PBEsol ΔSCF on r²SCAN+rVV10 geometries run on pristine platinum (111) substrate, Cl atom (in Cl3Hf; bonded to Hf; one of 2 alike) of the adsorbed product of the step HfCl4 → HfCl3* + Cl*, coverage 0.94 per nm² (remark: its lab check passed, but had no case like this; the program warned about the relaxation's electronic state; the product may have lower forms) finished: core-level Cl 2p3/2 binding energy (from the Fermi level, calibrated to one measured line) = 197.99 eV
r²SCAN on r²SCAN+rVV10 geometries run on amorphous Al₂O₃ with 7.2 F atoms/nm², N atom (bonded to H and 2 C, and to Al of the surface) of intact adsorbed HNMe2, coverage 0.90 per nm² (remark: one small patch, and a learned potential made the glass; the surface is metastable, as it has a lower form) finished: Bader charge of N (ground state) = -1.29 e, Bader charge of N (with the core hole, counting its charge) = -1.24 e, adsorbate's gain of Bader electrons with the core hole (which overstates the charge transfer) = 0.11
r²SCAN+rVV10 run on wurtzite GaN with Gd on 8.33% of the cation sites, (0001) film at -2% biaxial strain, one quasi-random Ga44Gd4N48 cell (remark: this method missed its lab check) finished: optical permittivity perpendicular to c = 5.53, optical permittivity along c = 5.82
r²SCAN+rVV10 run on hydroxylated m-ZrO₂(1̄11) slab carrying 4.5 bridging OH per nm², reaction butanal → butanal* (bound by its C and its O), 1.33 nm² cell finished: length of the new C-O bond in the product = 1.58 Å, length of the new O-Zr bond in the product = 2.17 Å
ωB97M-V//ωB97X-D3(BJ) run on the gas-phase dissociative ionization e⁻ + Me2O → OCH3 + CH3⁺ + 2 e⁻, parent molecule: dimethyl ether finished: thermochemical threshold energy at 0 K = 13.22 eV
HSE06 on r²SCAN+rVV10 geometries run on Mg-doped antipolar orthorhombic Pbca Hf₀.₅Zr₀.₅O₂ with 9.38% Mg on the cation sites and 4.69% charge-compensating O vacancies on the O sites, stress-free, one quasi-random Zr15Hf14Mg3O61 cell (remark: not checked against measurements) finished: highest filled level relative to the polar Pca21 phase's (aligned at the anions) = -0.08 eV, lowest empty level relative to the polar Pca21 phase's (aligned at the anions) = -0.09 eV
TASK on r²SCAN geometries run on N-substituted Si₃Ge (P-4m2, 12.5% of the Ge sublattice, dopant concentration 1.5×10²¹ cm⁻³), ordered alloy, periodic array of neutral dopants, at the undoped r2SCAN lattice, site symmetry m, no spin-orbit coupling (remark: not checked against measurements; another form is close in energy, and other methods may prefer it) finished: share of the conduction band edge on N = 4.8 %, spin splitting of the conduction band edge (minority minus majority) = -0.404 eV
DD-r²SCAN run on beta-Si3N4 (P63/m), interstitial C, net spin 2 μB at charge 0 and 1 μB at charge -1 (remark: such values missed their lab check) finished: vertical emission energy if radiative (electron capture at charge 0) = 2.47 eV, vertical photoionization energy (electron release from charge -1) = 5.52 eV, vertical emission energy if radiative (hole capture at charge -1) = 1.43 eV, vertical photoionization energy (hole release from charge 0) = 4.48 eV
hybrid DFT (HSE06) run on cubic diamond (C), Ge-vacancy complex, net spin 1 μB at charge -1 and 0 μB at charge -2 (remark: such values missed their lab check) finished: relaxation energy (charge -1, from the geometry of charge -2) = 0.05 eV, Huang Rhys factor (charge -1, from the geometry of charge -2) = 0.55, effective phonon energy (charge -1, along the -1/-2 configuration coordinate) = 99 meV, relaxation energy (charge -2, from the geometry of charge -1) = 0.06 eV, Huang Rhys factor (charge -2, from the geometry of charge -1) = 0.55, effective phonon energy (charge -2, along the -1/-2 configuration coordinate) = 101 meV
DFT (r2SCAN) run on Al-doped polar orthorhombic Hf₀.₅Zr₀.₅O₂ (Pca2₁) with Al on 6.25% of cation sites and charge-compensating vacancies on 1.56% of O sites, (001) film at -2% biaxial strain, one quasi-random Hf15Zr15Al2O63 cell, single domain, axis 1 the long one and 3 along the polarization as counted from fluorite (remark: not checked against measurements) finished: elastic constant C11 = 390 GPa, elastic constant C22 = 408 GPa, elastic constant C33 = 425 GPa, elastic constant C23 = 151 GPa, elastic constant C13 = 112 GPa, elastic constant C12 = 176 GPa
one-shot HSE06 on r²SCAN+rVV10 orbitals and geometries run on a free-standing (100) film of 8 cation layers cut from anatase (I41/amd) TiO2, 2×1 cell, with 2 H2O taken up on each face per 72 Å² cell (remark: not checked against measurements; these methods wrongly put other TiO2 phases below rutile) finished: energy relative to the bulk rutile (P42/mnm) phase and free H2O at 0 K = 1.9 meV per cation, energy of the crystal that it was cut from relative to the bulk rutile (P42/mnm) phase = -90.5 meV per cation
PBEsol ΔSCF on r²SCAN+rVV10 geometries run on Si(100)-(2×1), with one Cl on each dimer atom, O atom (in O2S; bonded to S, and to Si of the surface) of reacted SO2 (inserted into a surface Si-Si bond), coverage 0.85 per nm² (remark: not checked against measurements; other products may be lower) finished: core-level O 1s binding-energy shift (relative to O bonded to S in gaseous SO2) = -2.50 eV
DFT (r2SCAN) run on interstitial H atom near the interface of a GeO₂ layer on Ge(001), 2.4 Å into the amorphous GeO2 from interface 1, bonded to 1 O at charge +1, bonded to 1 O at charge -1 (remark: one site in one model; the H stays a proton, with its electrons on the stack's own atoms; its depth differs with its charge; the same calculation in HSE06 missed its lab check) finished: effective correlation energy U (charge 0) = 0.12 eV
DFT-LDA run on wurtzite AlN doped with 33.3% Sc on the cation sites, (0001) film at 0% biaxial strain, one quasi-random Al32Sc16N48 cell (remark: not checked against measurements) finished: static permittivity perpendicular to c (at fixed strain) = 9.78, static permittivity along c (at fixed strain) = 13.77
r²SCAN-D4/SMD//B3LYP-D4 run on aqueous cleavage of the Al-O bond of Al(OH)2(H2O)-OSi(OH)3 (a cluster model of a silicate of Al) by oxalic acid, 3 further explicit waters, etchant at 1 mol/L, a path on which the metal first binds the new group (remark: this method missed its lab check; includes the metal's uptake of water; the metal may hold too few waters; forms with a further bridge, which can be much lower, were left out) finished: Gibbs energy of the reactant complex relative to the separated reactants (25 °C) = -23.7 kJ/mol, Gibbs energy of the first transition state relative to the separated reactants (Al-O forms, 25 °C) = -4.1 kJ/mol, Gibbs energy of the first intermediate relative to the separated reactants (with the bond whole and a new group other than water on the metal, 25 °C) = -53.5 kJ/mol, Gibbs energy of the second transition state relative to the separated reactants (Al-O forms, 25 °C) = -27.9 kJ/mol, Gibbs energy of the second intermediate relative to the separated reactants (with the bond whole and a new group other than water on the metal, 25 °C) = -96.5 kJ/mol, Gibbs energy of the third transition state relative to the separated reactants (H transfer, 25 °C) = -60.9 kJ/mol
hybrid DFT (HSE06) run on rutile SnO₂, Ti atom occupying a Sn lattice site, charge +1, spin 1/2, about C2v symmetry, nucleus: Sn with 6 O at 2.02 to 2.20 Å, 2.2 Å from the atom with the most spin, mean of 2 alike (remark: the isotropic part lacks core polarization) finished: principal ¹¹⁹Sn hyperfine value (smallest in size) = 100 MHz, principal ¹¹⁹Sn hyperfine value (middle in size) = 106 MHz, principal ¹¹⁹Sn hyperfine value (largest in size) = 121 MHz
ωB97X-D3(BJ) run on gaseous SiFCl2⁺, singlet, cation of: dichlorofluorosilyl radical finished: zero-point energy = 0.196 eV
PBE0-D3(BJ)//ωB97X-D3(BJ) run on gas-phase dissociative ionization e⁻ + C5Me5 → C9H12⁺ (SMILES CC1=C(C)C(C)=C(C)[C]1) + CH3 + 2 e⁻, parent molecule: pentamethylcyclopentadienyl radical (remark: not checked against measurements; a ground state's spin is unsure) finished: thermochemical threshold energy at 0 K = 11.50 eV
CCSD(T)//ωB97X-D3(BJ) run on gaseous [LiCl]2, name: lithium chloride dimer (remark: not checked against measurements; the ion is at best metastable) finished: adiabatic electron affinity (the anion is rearranged) = 0.13 eV, anion vertical detachment energy (the anion is rearranged) = 1.38 eV
r²SCAN+rVV10 run on hydroxylated (001)-oriented monoclinic HfO₂ surface with 7.6 × 10¹⁴ bridging OH/cm², band of the bend of OH bonded to two Hf (the 3rd highest in wavenumber of 3 such; 2 modes per cell) at the reacting site after the step O-H* + SiMe3(NMe2) → O-SiMe3* + HNMe2, 1.1 nm² cell (remark: not checked against measurements; the product may have lower forms) finished: infrared intensity (per cell, field normal to the surface) = 20 km/mol
RPBE//rev-vdW-DF2 run on reaction Al(MeCp)I* → Al(MeCp)* + I* on Al/Sc-terminated Al3Sc(111) (remark: this method puts whole depositions too far uphill; an adsorbate has partly split) finished: reaction energy (each species adsorbed separately) = -0.42 eV
transition-state theory on optB88-vdW//r²SCAN+rVV10 (no better than guessing on published processes) run on uncovered TiN(100) compared with amorphous SiO₂ having an OH density of 4.1 nm⁻², initial uptake of (1-ethyl-1,4-cyclohexadiene)(ethylbenzene)ruthenium after the inhibitor (dimethylamino)trimethylsilane (100 Pa; a layer with a one-molecule gap in each cell wherever it stays), precursor at 10 Pa (remark: r2SCAN+rVV10 missed its lab check on sticking probabilities; first steps on ideal surfaces, not a film's selectivity; one patch of a glass that a learned potential made; the limits are for a further step that takes 1 s or no time; the reference surface relaxed to a lower form; the slab has a lower form; this approach missed its lab check on selectivity; uptake on SiO2 is rough; uptake on TiN(100) may be too low) finished: lower limit of log10 of the uptake rate on TiN(100) over that on SiO2 (150 °C) = 0.6, lower limit of log10 of the uptake rate on TiN(100) over that on SiO2 (250 °C) = 0.7, upper limit of log10 of the uptake rate on TiN(100) over that on SiO2 (150 °C) = 16.3, upper limit of log10 of the uptake rate on TiN(100) over that on SiO2 (250 °C) = 11.4
DFT (r2SCAN) run on amorphous oxide with a metal composition of In:Ga:Zn = 3:1:2, O atom (bonded to 1 In, 1 Ga and 2 Zn; 2.99 Å from the defect) at an O vacancy holding one H (charge +1; as H on metal; the missing O was bonded to 2 In and 2 Zn; nearest metals Zn at 1.9 Å, In at 2.1 Å, In at 2.9 Å, Zn at 3.1 Å and Ga at 3.1 Å) (remark: such values missed their lab check; a learned potential made the glass) finished: quadrupole coupling C_Q of ¹⁷O = 2.86 MHz, field-gradient asymmetry η = 0.81
r²SCAN+rVV10 run on clean (110) surface of molybdenum, reaction [O]* + Mo(CO)6 → [O]Mo(CO)5* + CO at a full inhibitor layer of CF3COOH (bound by CF3COOH → C2OF3* + O* + ½ H2; 3.9 per nm²), less one molecule per cell,, 1.54 nm² cell (remark: not checked against measurements) finished: reaction energy (from the separated reactants to the adsorbed products) = -0.18 eV, reaction energy (from the separated reactants to the separated products) = 0.46 eV